DFT results

Q: What does r2SCAN+rVV10 give for the reaction NH3 → NH2* + H* (dissociative adsorption) on clean rutile TiO2(110) (A = 1.15 nm² per surface cell) (remark: sensitive to the slab's thickness)?
A: The net charge of the reacting Ti atom from Bader analysis of the transition state is 2.35 e, the net charge of the reacting O atom from Bader analysis of the transition state is -1.21 e, the net charge of the reacting N atom from Bader analysis of the transition state is -1.22 e and the net charge of the reacting H atom from Bader analysis of the transition state is 0.60 e.